compound	case	functional	ionization potential [eV]
orthorhombic antiperovskite Sr3SiO(100) slab	7.1 Å film	r²SCAN	2.00